First-principles data

With MACE-MPA-0 (machine-learned potential), we obtain for monoclinic K2Cd2OSe2 (C2/m) a heat of formation of -1.05 eV/atom. Calculations on monoclinic Sr3Ca3Co2CuAl3 (Cm) with SevenNet-0 (machine-learned potential) yield a compression modulus of 22 GPa.